Computed values

With PBEsol + Landauer transport, we obtain for Co at the Σ11 (332)[1-10] symmetric tilt grain boundary in fcc Cu (substitutional solute on the Cu site, 0.83 atoms nm⁻²) (remark: the same calculation in r2SCAN missed its lab check on pure metals' clean boundaries; the solute hardly binds there; the solute's site lies off the boundary plane; what a magnetic solute adds depends strongly on the functional; may not be converged) a specific resistance of one spin channel alone (spin up) of 0.388 fΩ m² and a specific resistance of one spin channel alone (spin down) of 0.643 fΩ m².
Calculations on Co at the Σ7 [0001] symmetric tilt grain boundary with (21-30) boundary plane in hcp Ru (substitutional solute on the Ru site, 3.28 atoms nm⁻²) with LDA + Landauer transport (remark: the same calculation in r2SCAN missed its lab check on pure metals' clean boundaries; what a magnetic solute adds depends strongly on the functional; the functionals differ on the solute's moment; may not be converged) yield a specific resistance of one spin channel alone (spin up) of 1.11 fΩ m² and a specific resistance of one spin channel alone (spin down) of 1.25 fΩ m².
Calculations on Mn_Ru substitution at the Σ3 (112)[1-10] STGB in CsCl-type RuAl (4.59 solute atoms/nm²) with PBEsol + Landauer transport (remark: the same calculation in r2SCAN missed its lab check on pure metals' clean boundaries; the solute changed the boundary's structure; what a magnetic solute adds depends strongly on the functional; may not be converged) yield a specific resistance of one spin channel alone (spin up) of 2.57 fΩ m² and a specific resistance of one spin channel alone (spin down) of 3.20 fΩ m².
With LDA + Landauer transport, we obtain for Co_Al substitution at the Σ3 (111)[1-10] STGB in CsCl-type NiAl (1.76 solute atoms/nm²) (remark: the same calculation in r2SCAN missed its lab check on pure metals' clean boundaries; what a magnetic solute adds depends strongly on the functional; may not be converged) a specific resistance of one spin channel alone (spin up) of 1.82 fΩ m² and a specific resistance of one spin channel alone (spin down) of 2.39 fΩ m².